First-principles data

We ran DD-PBE0 on HSE06 geometries on an yttrium atom occupying a hafnium lattice site next to a carbon atom occupying an oxygen lattice site in ordered Hf<sub>0.5</sub>Zr<sub>0.5</sub>O<sub>2</sub> (Pc) (polar orthorhombic phase, Hf and Zr in alternate (001) planes, charge 0, spin 1/2, on the O site with 2 Hf and 2 Zr at a mean 2.19 Å, about C1 symmetry, nucleus: Zr with 7 O at 1.99 to 2.28 Å, 4.54 Å from the atom with the most spin) (remark: this charge is never the stable one; the sign means little, as η is near 1) and found that its C<sub>Q</sub>(⁹¹Zr) is -30.3 MHz.
We ran DFT (PBEsol) on the band of the bend of CH bonded to two C and Ru (mixed with the C-C stretch of CH bonded to two C and Ru; the 3rd highest in wavenumber of 5 such; 2 modes per cell) at the reacting site before the step O-Ru(C5H5)* + HCOOH → O-Ru(O2CH)* + CpH (earlier: RuCp2 binds at O-H and loses Cp as CpH) on hydroxylated (101) face of α-cristobalite SiO<sub>2</sub> with 4.9 OH nm⁻² present as single silanols (cell area 1.6 nm²) (remark: not checked against measurements; rough, from few k-points) and found that its infrared intensity per cell, sum of the two in-plane polarizations is 0.6 km/mol.
When a surface Si atom (bonded to 3 C, and to C of the adsorbate; 0.1 Å below the adsorbate-free surface's top heavy atom; Si-C 1.80 to 1.94 Å, Si-adsorbate C 1.88 Å) beside intact adsorbed aniline on bare 4H-polytype SiC(11-20) (coverage = 0.93/nm2) is calculated with PBEsol ΔSCF on r2SCAN+rVV10 geometries, the Si 2p3/2 BE (vs. E<sub>vac</sub> of the adsorbate-free surface, one-point calibration to experiment) is 104.82 eV and the Si 2p3/2 binding energy shift relative to the substrate peak is -0.75 eV.
When wurtzite AlN doped with 8.33% Y on the cation sites (ε = -2% (biaxial), (0001) film, Al<sub>44</sub>Y<sub>4</sub>N<sub>48</sub> SQS supercell, collective wurtzite-to-wurtzite inversion via the layered-hexagonal geometry) is calculated with DFT (PBEsol) (remark: the same calculation in r2SCAN+rVV10 missed its lab check; real films switch at far lower fields), the E<sub>c</sub>,int from the path's maximum slope, forward direction is 41.6 MV/cm and the intrinsic coercive field from the maximum slope of the switching path, backward is 41.6 MV/cm.
We ran DFT (PBEsol) on the noncentrosymmetric orthorhombic Pca2₁ polymorph of ZrO<sub>2</sub> ((011) orientation, -1% biaxial strain, uniform P reversal, +P → tetragonal → -P) (remark: the same calculation in r2SCAN+rVV10 missed its lab check; real films switch at far lower fields) and found that its E<sub>c</sub>,int from the path's maximum slope, forward direction is 10.7 MV/cm and its intrinsic coercive field from the maximum slope of the switching path, backward is 10.3 MV/cm.
We ran r2SCAN+rVV10 on polar orthorhombic ZrO<sub>2</sub> (space group Pca2_1) with 6.25% of the cations replaced by Mg and 6.25% by Mo (zero stress, one Zr<sub>28</sub>Mg<sub>2</sub>Mo<sub>2</sub>O<sub>64</sub> special quasirandom structure (SQS)) (remark: not checked against measurements) and found that its a-axis lattice constant is 5.264 Å, its lattice constant b is 5.035 Å and its lattice parameter c is 5.069 Å.
When a surface C atom (bonded to 3 C, and to Al of the adsorbate; 0.1 Å above the adsorbate-free surface's top heavy atom) beside reacted AlMe2Cl (split into CH2AlCl (on C), CH3 (on C) and H (on C)) on clean diamond(100)-(2×1) surface with symmetric dimers (coverage = 0.99/nm2) is calculated with PBEsol ΔSCF on r2SCAN+rVV10 geometries (remark: its lab check passed, but had no case like this; other products may be lower), the C 1s BE (vs. E<sub>vac</sub> of the adsorbate-free surface, one-point calibration to experiment) is 289.68 eV and the C 1s binding energy shift relative to the substrate peak is -1.38 eV.
We ran PBEsol on r2SCAN geometries on vacancy-mediated manganese diffusion in AlSc (Pm-3m) (occupying the Al lattice site, associated with a missing Al atom) (remark: not checked against measurements; the whole cell distorts, so it may depend on the cell's size; an upper bound; activation energies built on it missed their lab check) and found that its migration energy for three-dimensional diffusion is 2.74 eV and its highest saddle-point energy for solute jumps, relative to the most stable solute–vacancy pair is 1.86 eV.
When nitrogen trapped by the nickel vacancy in AlNi<sub>3</sub> (Pm-3m) (N coordinated by 5 Ni, vacancy formation energy included, N from NH<sub>3</sub> releasing H<sub>2</sub>, removed Ni referenced to elemental Ni) is calculated with RPBE on rescaled r2SCAN geometries (remark: not checked against measurements; run without spin, though r2SCAN would give the crystal moments), the E<sub>sol</sub> (no ZPE) is 2.13 eV and the solution energy E<sub>sol</sub> with r²SCAN ZPE is 1.74 eV.
We ran hybrid DFT (HSE06) on Mn on Ti's site in rutile TiO2 (P42/mnm) (net spin 4 μB at charge -1 and 5 μB at charge -2) (remark: depends on the cell's size) and found that its transition level ε(-1/-2) measured from the VBM is 2.38 eV and its transition level ε(-1/-2) measured down from the CBM is 1.04 eV.
We ran optB88-vdW//rev-vdW-DF2 on CH<sub>3</sub>N(CH)CH/Pt(111) (remark: the same calculation in rev-vdW-DF2 missed its lab check) and found that its formation energy E<sub>f</sub> with respect to gaseous CH<sub>4</sub>, NH<sub>3</sub> and H<sub>2</sub> is 2.70 eV.
When the gas-phase dissociation TeMe(NEt2) → TeMe + NEt2 is calculated with r2SCAN-D4//ωB97X-D3(BJ) (remark: not checked against measurements), the bond cleavage energy at 0 K is 1.43 eV.
We ran DFT (r2SCAN) on an In atom (bonded to 4 O; 2.02 Å from the defect) at an O vacancy (charge 0; the missing O was bonded to 3 In; nearest metals In at 1.9 Å, In at 2.0 Å, In at 2.3 Å, In at 2.5 Å and In at 3.4 Å) in amorphous-phase In<sub>2</sub>O<sub>3</sub> (remark: such values missed their lab check, which had only other elements; a learned potential made the glass; it may ionize in a larger cell; includes a lasting rearrangement of the glass) and found that its quadrupole coupling constant C_Q of ¹¹⁵In is -178 MHz and its electric field gradient asymmetry parameter is 0.48.
We ran harmonic transition-state theory on rev-vdW-DF2 on SiH<sub>3</sub>CH<sub>3</sub>* → CH<sub>3</sub>* + SiH<sub>3</sub>* on MnP-type RhSi(011) (axes b < a < c), Si termination, 12.6 Si per nm² precoverage (surface cell area 1.58 nm²) (remark: this method missed its lab check on clean surfaces' barriers; the search may have missed a lower arrangement of the layer) and found that its log10(k<sub>1</sub>/s⁻¹), forward step, T = 200 °C is -5.1, its log10(k<sub>1</sub>/s⁻¹), forward step, T = 300 °C is -2.3, its log10(k<sub>1</sub>/s⁻¹), forward step, T = 400 °C is -0.3, its log10 of the backward rate constant in site⁻¹ s⁻¹ at 300 °C and unit coverages is -8.9 and its log10 of the reaction probability per incident gas molecule at 300 °C is -14.3.
We ran ωB97M-V/C-PCM//B3LYP-D4 on the aqueous cleavage of the Si-C bond of Si(OH)F2-CH3 (a cluster model of a low-k organosilicate) by F⁻ with NH4⁺ (3 further explicit waters, etchant at 1 mol/L, its parts already together, associative path) (remark: this method missed its lab check; the change with temperature is unreliable) and found that its log10 k (Eyring, per bond, k in s⁻¹, 80 °C, 1 M preassociated etchant) is -10.9.
We ran PBEsol at r2SCAN's lattice on a native oxygen interstitial next to a hafnium atom occupying an yttrium lattice site in cubic Y<sub>2</sub>O<sub>3</sub> (Ia-3) (defect charge +1, C1 point symmetry) and found that its O–O bond length at the defect is 1.472 Å.
When fluorine incorporated in place of oxygen in an amorphous Ga-Zn-O network (Ga-to-Zn ratio of 1 to 1) (O site with d(O–Ga) = 1.79 Å and d(O–Zn) = 1.90, 1.95 Å in the defect-free cell) is calculated with DFT (r2SCAN) (remark: a learned potential made the glass; not checked against measurements; one site in one model), the Fermi level, counted upwards from the conduction band minimum, at which the ion takes two electrons and parts into a neutral O vacancy and a distant ion (charge +1) is 0.11 eV.
We ran r2SCAN on HSE06 geometries on a scandium atom occupying a hafnium lattice site next to a nitrogen atom occupying an oxygen lattice site in monoclinic HfO<sub>2</sub> (P2<sub>1</sub>/c) (+1 charge state, spin-1/2, at the O site with 3 Hf neighbors at an average distance of 2.08 Å, near-C1 symmetry) and found that its spin population summed over all Hf atoms is 0.01 electrons, its spin population summed over all N atoms is 0.78 electrons, its spin population summed over all O atoms is 0.21 electrons and its spin population summed over all Sc atoms is -0.01 electrons.
We ran LC-ωPBE-D3(BJ)/SMD//B3LYP-D4 with no outer waters on the aqueous conversion of [Pb(C6H5O2)(H2O)2]⁺ (distorted seesaw, singlet, ligand bound by 1 phenolic O and 1 phenolic OH, protonated at coordinated phenolic O) to [Pb(C6H5O2)(H2O)4]⁺ (square pyramidal, singlet, ligand bound by 1 phenolic O, protonated at phenolic O) (balanced by liquid water; ligand, in any protonation state: catecholate) (remark: not checked against measurements) and found that its standard Gibbs energy change at 25 °C is 26.8 kJ/mol.
We ran RPBE//rev-vdW-DF2 on atomic H adsorbed on Ni/Si-terminated NiSi(111) precovered with 1.3 iPr-amd per nm² (1.54 nm² cell, iPr-amd: N,N'-diisopropylacetamidinate) (remark: the same calculation in rev-vdW-DF2 missed its lab check on clean surfaces) and found that its formation energy relative to H<sub>2</sub>(g) is -0.48 eV.
When B on Si's site with added H near the interface of nitrided SiO2 on the polar faces of 4H-SiC (d = 3.7 Å into 4H-SiC, interface 1, 4H-SiC (0001) (Si face)/nitrided SiO<sub>2</sub>) is calculated with hybrid DFT (HSE06) (remark: one site in one model; not checked against measurements), the passivation reaction energy E<sub>r</sub> w.r.t. H<sub>2</sub> molecules, with the Fermi energy at the centre of the 4H-SiC band gap (negative values exothermic) is -1.01 eV.
We ran harmonic transition-state theory on rev-vdW-DF2 on the cleavage of CH<sub>3</sub>CH(CH<sub>3</sub>)OH* into CH<sub>3</sub>C(CH<sub>3</sub>)OH* and H* on the (0001) face of ruthenium predosed with 1.9 chd per square nanometre (1.59 nm² cell, chd: 1,3-cyclohexadiene) (remark: this method missed its lab check on clean surfaces' barriers; any barrier to entering the layer is left out; may be too fast, as any rise to the separated fragments isn't counted) and found that its common logarithm of the reaction probability per surface collision from the gas phase at 300 °C, layer blocking not included is -4.1.
We ran r2SCAN+rVV10 on the reaction Ni(OCH3)* + F* + Si(CH3)3(OCH3)(g) → Ni(OCH3)2* + SiF(CH3)3(g) at a top Ni atom (originally bonded to 5 F) on (110) NiF<sub>2</sub> (1.20 nm² surface cell) (remark: not checked against measurements) and found that its reaction energy for uptake of the ligand is -0.39 eV.
We ran r2SCAN+rVV10 on a selenium atom occupying an antimony lattice site in zincblende AlSb and found that its Bader charge on Se for defect charge state q = +1 is -1.54 e and its Bader charge on Se for defect charge state q = 0 is -1.59 e.
When the band of the Ge-H stretch of GeH bonded to three Si (2 modes per cell) at the reacting site before the step H* + H* → H2(g) (at two neighbouring top atoms (Ge-H and Ge-H)) on Si(111) with an adlayer of H (cell area 1.2 nm²) is calculated with r2SCAN+rVV10, the harmonic vibrational frequency of the band's lowest mode is 2055 cm⁻¹ and the harmonic wave number of the uppermost mode in the band is 2059 cm⁻¹.
We ran HSE06 on r2SCAN geometries on an O atom (bonded to 1 Ga and 3 Zn; 3.58 Å from the defect) at an O vacancy with one H 2.4 Å away (charge -1; as H on metal; the missing O was bonded to 4 Zn; the metals nearest to the vacant site are Zn at 1.6 Å, Zn at 1.6 Å, Zn at 1.8 Å, Zn at 2.3 Å and Zn at 3.2 Å) in amorphous ternary oxide containing gallium and zinc in a mole ratio of 1 to 5 (remark: such values missed their lab check; a learned potential made the glass; the structure isn't a minimum in HSE06; it may ionize in a larger cell; metals trap two of the electrons, and in HSE06 such forms are almost never as stable as charge +1) and found that its ¹⁷O NMR quadrupolar coupling parameter C_Q is -2.67 MHz.
When the reaction Al(N(CH3)2)2(acac)* → Al(N(CH3)2)2* + acac* on Al/Cu-terminated θ-CuAl2(101) (acac: acetylacetonate) is calculated with harmonic transition-state theory on optB88-vdW//rev-vdW-DF2 (remark: the same calculation in rev-vdW-DF2 missed its lab check on barriers; the surface itself rearranges), the log10(k<sub>1</sub>/s⁻¹), forward step, T = 200 °C is 5.6, the log10(k<sub>1</sub>/s⁻¹), forward step, T = 300 °C is 7.0, the log10(k<sub>1</sub>/s⁻¹), forward step, T = 400 °C is 7.9, the log10 of the backward rate constant in site⁻¹ s⁻¹ at 300 °C and unit coverages is 11.2 and the log10 of the reaction probability per incident gas molecule at 300 °C is 0.0.
When vacancy-mediated calcium diffusion in Ta<sub>2</sub>N (P-31m) (occupying the Ta lattice site, associated with a missing Ta atom) is calculated with RPBE on r2SCAN geometries (remark: not checked against measurements), the solute–vacancy binding energy (positive = attractive) is 0.24 eV.
We ran harmonic transition-state theory on rev-vdW-DF2 on the reaction MoF6* → MoF5* + F* on Si-terminated Mo3Si(110) precovered with 17.7 Mo per nm² (1.35 nm² cell) (remark: this method missed its lab check on clean surfaces' barriers; it may split as it lands; no saddle, as the path falls straight to the products; may be too fast, as any rise to the separated fragments isn't counted) and found that its log10(k<sub>1</sub>/s⁻¹), forward step, T = 200 °C is 12.4, its log10(k<sub>1</sub>/s⁻¹), forward step, T = 300 °C is 12.4 and its log10(k<sub>1</sub>/s⁻¹), forward step, T = 400 °C is 12.4.
When the reaction SiH3Cl* → SiH3* + Cl* on Si-terminated CoSi2(111) precovered with 5.4 Co per nm² (1.12 nm² cell) is calculated with harmonic transition-state theory on r2SCAN+rVV10//rev-vdW-DF2 (remark: the same calculation in rev-vdW-DF2 missed its lab check on clean surfaces' barriers; may include the slab's own magnetism; the barrier may be too low, as DFT didn't follow the whole path), the log10 of the backward rate constant in site⁻¹ s⁻¹ at 300 °C and unit coverages is 3.6.
We ran HSE06 on r2SCAN geometries on an O atom (bonded to 4 In at 2.19 to 2.39 Å) in amorphous In-Zn oxide (In:Zn = 2:1) (defect-free, quenched sample 3) (remark: such values missed their lab check; a learned potential made the glass) and found that its ¹⁷O NMR quadrupolar coupling parameter C_Q is -3.17 MHz.
We ran r2SCAN+rVV10//rev-vdW-DF2 on the reaction Ni(iPr-dad)2* → Ni(iPr-dad)* + iPr-dad* on Ni(111) (iPr-dad: 1,4-diisopropyl-1,4-diazabutadiene) (remark: this method puts whole depositions too far uphill) and found that its reaction energy for separately adsorbed reactants and products is -0.80 eV.